Calculated properties

r2SCAN on HSE06 geometries predicts that a Co-for-Zn substitution in wurtzite ZnO (space group No. 186) (charge +1, spin 2, about Cs symmetry, nucleus: Zn with 4 O at 1.96 to 2.03 Å, 3.23 Å from the atom with the most spin, mean of 2 alike) has a quadrupole coupling constant of ⁶⁷Zn of 9.71 MHz and a ∫(ρ↑ − ρ↓) dV over the atom's Voronoi cell of 0.006 electrons. DD-PBE0 on HSE06 geometries gives Mg on Zn's site next to interstitial F in InGaZnO4 (space group P2/m) (Ga and Zn ordered in rows, charge 0, spin 1/2, about C1 symmetry, nucleus: Zn with 5 O at 1.96 to 2.08 Å, 2.08 Å from the atom with the most spin) (remark: a lower, rearranged state exists) a quadrupole coupling constant of ⁶⁷Zn of -13.5 MHz and a ∫(ρ↑ − ρ↓) dV over the atom's Voronoi cell of 0.000 electrons.